Calculated properties

r2SCAN meta-GGA run on La5Cu4AuAl15 [I4mm], (001) face, La-terminated, with Al, 2 Al, Cu, La, Al, 2 Al and Au beneath and, on the other side, Cu-terminated, with 2 Al, Al, La, Cu, 2 Al, Al, La, Cu, 2 Al, Al, La and Au beneath finished: averaged surface energy E_surf = 1.45 J m⁻², mean tensile surface stress averaged over in-plane directions = 0.3 N/m